| Formula | Symmetry | System | Theory | Mean distance to the nearest neighbour [Å] | Shortest distance from Ti to its first shell of neighbours [Å] | Longest distance from Ti to its first shell of neighbours [Å] |
|---|---|---|---|---|---|---|
| TiWRu₃Ni₃ | Pmm2 | +4.5% (100) biaxial strain, out-of-plane dimension fixed | DFT (PBE) | 2.667 | 2.696 | 2.841 |